C30H22N8O2 in P-1 | r²SCAN+rVV10 | average QTAIM atomic volume of C 9.8 Å³ | average QTAIM atomic volume of H 5.4 Å³ | average QTAIM atomic volume of O 20.7 Å³ | average QTAIM atomic volume of N 15.1 Å³
RhIrAl4 in C2/m | r2SCAN meta-GGA | average QTAIM atomic volume of Rh 26.6 Å³ | average QTAIM atomic volume of Ir 31.2 Å³ | average QTAIM atomic volume of Al 6.5 Å³